Computed values

Q: What does r2SCAN give for B2 VRu (space group Pm-3m)?
A: The density of states N(E) averaged over approximately E$_F$ ± 0.4 eV is 1.558 states/eV per atom.

Q: What does SevenNet-l3i5 (machine-learned potential) give for AsBi$_3$La$_4$O$_4$Ti$_2$Zn$_2$ (space group Fmm2)?
A: The mean atomic volume is 22.0 Å3/atom.

Task: estimate the r2SCAN result for Mg incorporated on the Zn sublattice (next to 4 Se) in ordered Hg$_{0.25}$Zn$_{0.75}$Se$_{0.5}$Te$_{0.5}$ (space group P3m1) (substitution level 1/12).
Answer: ΔE$_{sub}$ -1.37 eV

Task: estimate the PBEsol result for a (110) slab of In$_2$MgSc$_3$ (space group P4/mmm) (t$_{film}$ = 10.0 Å).
Answer: density of states N(E) averaged over approximately E$_F$ ± 0.2 eV 1.083 states/eV per atom

Q: What does PBEsol give for I incorporated on the Te sublattice in CuSc$_6$Te$_2$ (space group P$\bar{6}$2m) (substitution level 1/6)?
A: The density of states N(E) averaged over approximately E$_F$ ± 0.4 eV is 1.073 states/eV per atom.

Task: estimate the HSE06 result for a (11$\bar{2}$0) slab of Ag$_2$CaLi$_2$P$_2$ (space group R$\bar{3}$m) (t$_{film}$ = 10.6 Å).
Answer: ionization potential 4.46 eV

Q: What does r²SCAN+rVV10 give for Al incorporated on the Mo sublattice in D019 Co$_3$Mo (space group P6$_3$/mmc) (25% Al-doped)?
A: The density of states N(E) averaged over approximately E$_F$ ± 0.4 eV is 0.862 states/eV per atom, the spin polarization near E$_F$ is -35.94 %, the total magnetization of the cell is 6.962 μ_B and the highest spin moment of any atom is 0.881 μ_B.

Task: estimate the r²SCAN+D3(BJ) result for a free-standing 2D crystal of ordered Hf$_{0.6}$Ti$_{0.4}$S$_2$ (space group C2/m) (1-layer).
Answer: E$_{form}$ -1.68 eV/atom

Task: estimate the PBEsol result for Pb incorporated on the Bi sublattice (9-fold site) in Ba$_{10}$Bi$_4$O$_3$ (space group I4/mmm) (substitution level 1/8).
Answer: density of states N(E) averaged over approximately E$_F$ ± 0.4 eV 0.428 states/eV per atom

Q: What does N12 give for Cd incorporated on the Au sublattice in Au$_2$Ti (space group I4/mmm) (substitution level 1/18)?
A: The density of states N(E) averaged over approximately E$_F$ ± 0.4 eV is 0.909 states/eV per atom, the spin polarization near E$_F$ is 12.40 %, the total magnetization of the cell is 2.728 μ_B and the highest spin moment of any atom is 0.281 μ_B.

Task: estimate the PBEsol result for LaNiO$_2$ (space group P4/mmm).
Answer: density of states N(E) averaged over approximately E$_F$ ± 0.4 eV 0.238 states/eV per atom and highest spin moment of any atom 0.588 μ_B

Task: estimate the SevenNet-l3i5 (machine-learned potential) result for Cl$_3$FH$_2$Na$_6$ (space group Cm).
Answer: transverse wave speed c$_T$ in a polycrystalline solid 2.601 km s⁻¹ and Debye temperature (elastic) 322.9 K

Task: estimate the r²SCAN+D3(BJ)-ATM result for a (11$\bar{2}$0) slab of Na$_2$O$_2$Sr (space group P$\bar{3}$m1) (t$_{film}$ = 5.6 Å).
Answer: ionization potential 3.57 eV

Q: What does HSE06 give for the (110) surface of Mg5AgIn4 (space group P4/mmm) (4.6 Å film) (remark: doubtful: it includes the strain energy of another functional's geometry)?
A: The surface energy σ is 0.65 J m-2.

Q: What does MACE-MPA-0 (machine-learned potential) give for Se incorporated on the Br sublattice (site 2 of 3) in Br$_3$CuFeI (space group P1) (substitution level 1/12)?
A: The ΔE$_{sub}$ is 1.14 eV.

Task: estimate the r2SCAN result for a (10$\bar{1}$0) slab of AlAu$_2$Hf (space group P6$_3$/mmc) (t$_{film}$ = 11.4 Å).
Answer: calculated band gap 0.00 eV

Q: What does PET-OMat-S (machine-learned potential) give for Cs$_4$H$_{12}$Ni$_2$PdPt (space group C2/m)?
A: The bulk modulus B$_0$ is 23 GPa.

Task: estimate the r2SCAN result for a (11$\bar{2}$0) slab of scandium monosulfide (ScS) (space group P6$_3$/mmc) (t$_{film}$ = 9.0 Å).
Answer: surface energy σ 1.20 J m-2

Task: estimate the r2SCAN result for the (110) surface of SrAu2Ge2 (space group P4/nmm) (8.9 Å film).
Answer: mean NN distance 2.713 angstrom, extent of the slab's atomic coordinates along the surface normal 7.285 angstrom and minimum atomic pair distance r$_{min}$ 2.546 angstrom

Q: What does r2SCAN give for HfTa2TiSi2 (space group Pmc21)?
A: The density ρ is 10.87 g/cc, the mean NN distance is 2.609 angstrom, the lattice parameter along the a axis is 5.080 angstrom, the b-axis lattice constant is 6.220 angstrom, the unit-cell parameter c is 6.228 angstrom and the mean bond length at the Ti site for 15-fold coordination is 3.032 angstrom.

Q: What does PBEsol give for a (100) slab of Hg$_2$STe$_2$Zn (space group I$\bar{4}$m2) (t$_{film}$ = 10.9 Å)?
A: The conduction band minimum below the vacuum level is 4.45 eV.

Q: What does r2SCAN give for ordered K$_{0.75}$Rb$_{1.25}$PdSSe (space group P1) (remark: doubtful)?
A: The direction-averaged hole mass m$_h$ (harmonic mean) is 1.298 m0.

Task: estimate the PBEsol result for Pb incorporated on the Bi sublattice in Bi$_2$S$_4$Sr (space group R$\bar{3}$m) (substitution level 1/8).
Answer: total magnetization of the cell 0.925 μ_B and highest spin moment of any atom 0.195 μ_B

Task: estimate the rev-vdW-DF2 result for In incorporated on the Pb sublattice (site 1 of 2) in O$_6$Pb$_3$Sn (space group R$\bar{3}$) (8.33% In-doped) (remark: doubtful: the moment doesn't fit the electron count, so bands are partly filled on this k-mesh).
Answer: total magnetization of the cell 0.745 μ_B and highest spin moment of any atom 0.024 μ_B

Q: What does PBEsol give for CoFePt (space group Imm2)?
A: The E$_{form}$ is -0.07 eV/atom.

Q: What does HSE06 give for AgScSe$_4$Zr (space group Imma)?
A: The calculated maximum bandgap in the neighbourhood of the Fermi energy is 1.037 eV and the calculated gap between the highest occupied and lowest unoccupied levels is 1.037 eV.

Task: estimate the PET-OMat-S (machine-learned potential) result for InNiY (space group P$\bar{6}$2m).
Answer: E$_{form}$ -0.53 eV/atom

Q: What does LDA give for a neutral K-on-Cs antisite defect (site 3 of 3) in ordered Cs$_{1.5}$K$_{0.5}$AgSb (space group Pm) (32-atom host supercell, chemical potentials taken from the elemental phases) (remark: doubtful: it includes the strain energy of another functional's geometry)?
A: The defect formation energy is 0.30 eV.

Q: What does HSE06 give for a neutral Ga-on-Mo antisite defect in Ga$_3$Mo (space group P4$_2$/mnm) (32-atom supercell, Ga-rich conditions) (remark: doubtful: it includes the strain energy of another functional's geometry)?
A: The defect formation energy is 1.27 eV.

Task: estimate the r²SCAN+rVV10 result for a neutral Mg vacancy in Cr$_3$GaMg$_2$S$_8$ (space group R$\bar{3}$m) (28-atom host supercell, chemical potentials taken from the elemental phases) (remark: not the ground state; doubtful: it includes the strain energy of another functional's geometry).
Answer: defect formation energy 4.99 eV

Q: What does r2SCAN give for a (010) slab of S$_4$VZr (space group Pc) (t$_{film}$ = 18.1 Å)?
A: The surface energy σ is 0.82 J m-2.

Task: estimate the r2SCAN result for a free-standing 2D crystal of PS$_9$Te$_2$Zr$_6$ (middle impurity pair).
Answer: lattice parameter along the a axis 12.95 angstrom, b-axis lattice constant 22.54 angstrom, geometric thickness (center to center of the outermost atoms) 3.543 angstrom and minimum P–P separation 5.530 angstrom